| crystal | symmetry | system | functional | remark | result |
|---|---|---|---|---|---|
| GdCoAl2 | Cmcm, orthorhombic | - | DFT (r2SCAN) | - | formation energy -0.46 eV atom⁻¹ |
| Be4As2S | P3m1, trigonal | - | r²SCAN+rVV10 | - | ρ 3.52 g/cm^3; energy relative to competing phases 70 meV per atom; cohesive energy per atom 3.95 eV atom⁻¹ |
| ZnWN2 | P63/mmc | - | DFT (r2SCAN) | - | magnetization M 0.00 μ_B/atom |
| CoI2O8 | Ama2, orthorhombic | - | r²SCAN+U | the magnetic order is undecided | magnetization M 0.09 μ_B/atom |
| Ti3VN5 | Cm, monoclinic | - | DFT (r2SCAN) | - | ρ 4.88 g/cm^3; cohesive energy per atom 6.31 eV atom⁻¹; DOS at the Fermi level 0.165 per eV per atom |
| half-Heusler HfIrAs | F-43m, cubic | - | derived from VASP (r²SCAN) and from the RPA on formation and cohesion (on r²SCAN's orbitals) | - | RPA–DFT formation energy discrepancy 0.11 eV atom⁻¹ |
| CuIn2Si2N5 | R-3m, rhombohedral | - | DFT (r2SCAN) | - | mean atomic volume 11.5 Å³/atom |
| ZnAl2S4(01-12) slab | R32, rhombohedral | - | DFT (r2SCAN) | - | surface formation energy 0.31 J/m² |
| Mn3Te4 | Cmmm, orthorhombic | double counting: following, bands: pbesol, kelvin: 600 | PBEsol+DMFT at 600 K, paramagnetic | - | paramagnetic DMFT band gap 0.0 eV; largest PM-state long-lived site magnetic moment along one axis calculated with DMFT 4.60 μ_B; maximum instantaneous local moment along a single axis (DMFT) 4.65 μ_B |
| ZnBe3Se4 | P-43m, cubic | - | DFT (r2SCAN) | - | ρ 4.57 g/cm^3; energy relative to competing phases 25 meV per atom; cohesive energy per atom 3.76 eV atom⁻¹ |
| Th2HfTaSb2 | Immm, orthorhombic | - | DFT (r2SCAN) | - | mean atomic volume 25.9 Å³/atom |
| Cu3Co3Se8 | R-3m, rhombohedral | - | DFT (r2SCAN) | - | modulus of rigidity 33 GPa; Young's modulus of elasticity 88 GPa |